Formula & Space group & System & Theory & Remark & Result \\
\hline
aluminum- and gallium-doped Pca2_1 Hf₀.₅Zr₀.₅O₂ with the two dopants on 3.12% and 3.12% of the cation sites respectively and 1.56% of the O sites vacant for charge compensation & - & zero external stress, random alloy modelled by one Hf₁₅Zr₁₅AlGaO₆₃ SQS & r2SCAN+rVV10 & - & Z*(Al), mean 3.31 e; Z*(Hf), mean 5.20 e; Z*(Zr), mean 5.29 e; Z*(Ga), mean 3.58 e; Z*(O), mean -2.61 e \\
Cu adatom on Al/Cu-terminated D513 Cu2Al3(11-20) & - & ideal truncation of the bulk crystal & DFT (PBEsol) & not checked against measurements; this ideal face wouldn't be stable in equilibrium & effective formation energy at 300 °C relative to the stoichiometric bulk crystal 0.06 eV \\
F-doped amorphous In-Zn-O (one F_O, In:Zn = 1:1) & - & net charge +1, threefold-coordinated fluoride, F–Zn distances 1.94, 2.11, 2.11 Å & r2SCAN meta-GGA & a learned potential made the glass & maximum harmonic wavenumber ν̃_max of the defect atoms, host held fixed 422 cm⁻¹; net Bader charge of that fluorine atom -0.80 e \\
Si vacancy with added 3 H near the interface of SiO2 on Si(001) (model 3) & - & 3.4 Å deep in Si, measured from interface 1 & HSE06 hybrid DFT & one site in one model & net spin polarization N↑ − N↓ in charge state -1 0.00 Bohr magnetons \\
Al(EtCp)Cl adsorbed on Al/Ir-terminated IrAl(110) & - & - & rev-vdW-DF2 & - & shortest Al-Ir distance (adsorbate Al, surface Ir) 2.52 Å; shortest bond between an Al atom of the adsorbate and an Al atom of the surface 2.55 Å; shortest C-Ir distance (adsorbate C, surface Ir) 2.22 Å; shortest C-Al distance (adsorbate C, surface Al) 2.31 Å; longest intra-adsorbate C-C bond length 1.53 Å; d_Al–C of the adsorbed species 2.19 Å \\
gaseous W(NtBu)2(NH2)2 & - & - & PBE0-D3(BJ) & - & μ 0.06 D; highest occupied molecular orbital eigenvalue, ε_HOMO -6.27 eV; calculated HOMO-LUMO separation 5.86 eV; zero-point correction 799.1 kJ/mol; standard molar entropy at 298 K 584 J/(mol K); harmonic vibrational frequency of the most intense IR band 1307 cm⁻¹ \\
a-InGaZnO (In:Ga:Zn = 1:3:2) & - & Zn atom (neighbours O at 1.91, 1.93, 1.93 and 2.04 Å; nearest metal Zn at 2.90 Å; 3.13 Å from the defect) at interstitial H (charge 0; as H on metal; nearest metals Zn at 1.8 Å, Ga at 1.9 Å, Ga at 2.8 Å, Ga at 2.8 Å and Zn at 3.1 Å) & LAK on r2SCAN geometries & a learned potential made the glass; the isotropic part lacks core polarization; this form is never the stable one in HSE06 & a_iso(⁶⁷Zn) -15.3 MHz; smallest-magnitude ⁶⁷Zn A-tensor principal component -12.5 MHz; ⁶⁷Zn hyperfine principal value (intermediate in magnitude) -14.2 MHz; largest-magnitude principal component of the zinc-67 hyperfine interaction -19.3 MHz \\
AlEt2Cl adsorbed on hydroxylated α-Al2O3(0001), with 15.3 bridging OH per nm² & - & adsorbed as the whole molecule, 0.73 per square nanometre & HSE06-D3//r2SCAN+rVV10 & not checked against measurements; counts from the monomer, though the vapour can be largely dimers & ΔE_ads (negative means binding) -2.17 eV \\
cubic gallium(III) phosphide & - & Cu in an interstitial position, charge +1, defect conc. 1E20 cm-3, w/o free-carrier scattering & r2SCAN + T-matrix and Boltzmann transport & this method missed its lab check on dopants that give free carriers; the defect's scattering is probably a little low; may not be converged in the phonon mesh & κL (300 K, massless defect, IFC perturbation only) 59.3 W/m-K \\
amorphous oxide of In and Ga in the atomic ratio 3:1 & - & O atom (bonded to 4 In; 3.38 Å from the defect) at an O vacancy holding two H (charge +2; as one H on metal and a hydroxyl; the missing O was bonded to 2 In and 2 Ga; nearest metals Ga at 2.0 Å, In at 2.2 Å, Ga at 2.2 Å, In at 2.7 Å and Ga at 3.4 Å) & LAK on r2SCAN geometries & such values missed their lab check; a learned potential made the glass & ¹⁷O quadrupole coupling constant (C_Q) -1.53 MHz \\
4H-SiC:Ga (P63mc, [Ga] = 1.0×10²¹ cm⁻³, 2.08% of Si sites) & - & neutral dopant in a periodic supercell, hexagonal site with 4 C neighbors, undoped r2SCAN lattice parameters, 3m site symmetry, without SOC & LAK on r2SCAN geometries & not checked against measurements; another form is close in energy, and other methods may prefer it & Fermi velocity relative to that of the undoped band, corrected for supercell zone folding 0.88; spectral weight of the unfolded band at the Fermi surface 82 %; relative Ga weight in the band's Fermi-surface states 4.4 %; Fermi-surface band character from the original atom on the dopant site, before substitution 0.6 % \\
the gas-phase dissociative electron attachment e⁻ + GeH3(OMe) → GeH3⁻ + OCH3 & - & - & CCSD(T)//ωB97X-D3(BJ) & not checked against measurements & reaction threshold energy from thermochemistry at 0 K 2.17 eV \\
amorphous oxide of In and Ga in the atomic ratio 2:1 & - & O atom (bonded to 2 In and 1 Ga; 2.53 Å from the defect) at an O vacancy holding one H (charge -1; as H on metal; the missing O was bonded to 3 In and 1 Ga; nearest metals In at 1.7 Å, Ga at 2.2 Å, In at 2.2 Å, Ga at 2.5 Å and Ga at 3.5 Å) & r2SCAN meta-GGA & such values missed their lab check; a learned potential made the glass; metals trap two of the electrons, and in HSE06 such forms are almost never as stable as charge +1 & ¹⁷O quadrupole coupling constant (C_Q) 5.65 MHz; electric-field-gradient (EFG) asymmetry η 0.49 \\
AuAl & P21/m & jump of one host Al atom into a neighboring Al vacancy, 2.99 Å jump with fractional vector 0.16, -0.5, 0.36, from the 2e Al site whose nearest neighbor is Au at 2.61 Å to an equivalent one, cell with β = 92° & PBEsol + a wind-force scattering model & the same calculation in r2SCAN missed its lab check & electron-wind coefficient K = Z*_wind ρ for current along the jump (negative for a push along the electron flow) -57 micro-ohm cm \\
bare TiN(100) versus amorphous SiO₂ with 4.1 OH per nm² & - & initial uptake of Mo(C6H6)2 after the inhibitor bis(dimethylamino)dimethylsilane (100 Pa; a full layer wherever it stays), precursor supplied at 10 Pa & transition-state theory on r2SCAN+rVV10 (no better than guessing on published processes) & this method missed its lab check on sticking probabilities; first steps on ideal surfaces, not a film's selectivity; one patch of a glass that a learned potential made; the slab has a lower form; this approach missed its lab check on selectivity; uptake on SiO2 is rough; uptake on TiN(100) is rough & log₁₀ of the uptake-rate ratio of TiN(100) to SiO₂ at 150 °C 5.9; log₁₀ of the uptake-rate ratio of TiN(100) to SiO₂ at 250 °C 4.2; log₁₀ of the uptake-rate ratio of TiN(100) to SiO₂ at 350 °C 10.6 \\
neutral In atom interacting with a second neutral In atom in vacuum & - & lowest electronic state found, relative to the separated-atom limit & scalar-relativistic r2SCAN & not checked against measurements & pair potential V(r) at r = 1.4 Å 48.57 eV; pair potential V(r) at r = 1.5 Å 31.47 eV; pair potential V(r) at r = 1.6 Å 20.37 eV; pair potential V(r) at r = 1.8 Å 8.219 eV; pair potential V(r) at r = 2 Å 2.762 eV; pair potential V(r) at r = 2.2 Å 0.277 eV \\